DFT results

Compound, Space group, Case, Method, Remark, Result
Ni2GaSnAl, P2/m, 1 + 1 superlattice, HSE06, -, density of states within about 0.4 eV of the Fermi energy 0.182 states/eV per atom
RuFeTa6, #38, 1 + 1 superlattice, WC, -, density of states within about 0.4 eV of the Fermi energy 0.714 states/eV per atom
TaSi2, #70, -, HSE06, -, density of states within about 0.4 eV of the Fermi energy 0.200 states/eV per atom
Sc4As2BiSb, R-3m, 1 + 1 superlattice, r²SCAN+rVV10, -, density of states within about 0.4 eV of the Fermi energy 0.201 states/eV per atom
SnAgCo2, #123, -, LDA, -, density of states within about 0.4 eV of the Fermi energy 1.126 states/eV per atom; spin polarization ratio near the Fermi energy -43.62 %; Voigt–Reuss–Hill shear modulus 60.39 GPa; aggregate Young's modulus Y (VRH) 163.4 GPa; elastic tensor component C11 282.9 GPa; elastic tensor component C12 101.3 GPa
Lu2NAs, #166, -, GGA-PBEsol, -, density of states within about 0.4 eV of the Fermi energy 0.224 states/eV per atom
Mg4ZnSiAl4, Pmma, 2 + 2 superlattice, r²SCAN, -, density of states within about 0.4 eV of the Fermi energy 0.355 states/eV per atom
ordered Mg0.5Cd0.5Se, #123, -, r²SCAN, -, density of states within about 0.4 eV of the Fermi energy 0.125 states/eV per atom
Cu3PdMg2, #166, -, GGA-PBEsol, -, density of states within about 0.4 eV of the Fermi energy 0.332 states/eV per atom
CrTi5, #189, -, optB88-vdW, -, density of states within about 0.4 eV of the Fermi energy 1.517 states/eV per atom; spin polarization ratio near the Fermi energy 16.69 %; highest spin magnetic moment among all atomic sites 2.452 Bohr magnetons
MoNbAs4, #13, 2 + 2 superlattice, mBEEF, -, density of states within about 0.4 eV of the Fermi energy 0.360 states/eV per atom
Co2CaSiGe, #107, -, SCAN, -, density of states within about 0.4 eV of the Fermi energy 0.421 states/eV per atom
NbTaSc2N4, #156, 3 + 3 superlattice, GGA-PBEsol, -, density of states within about 0.4 eV of the Fermi energy 0.104 states/eV per atom
Ni2Cu2RhTi, #44, 1 + 1 superlattice, optB88-vdW, "doubtful: the average over energy may be far from the value at the Fermi level itself, and can even change the other way", density of states within about 0.4 eV of the Fermi energy 0.961 states/eV per atom
ZnRuMg, #38, -, r²SCAN, -, density of states within about 0.4 eV of the Fermi energy 0.687 states/eV per atom
Mn2Mo2VTaGe2, #115, 1 + 1 superlattice, GGA-PBEsol, -, density of states within about 0.4 eV of the Fermi energy 0.830 states/eV per atom; spin polarization ratio near the Fermi energy -31.19 %; highest spin magnetic moment among all atomic sites 1.600 Bohr magnetons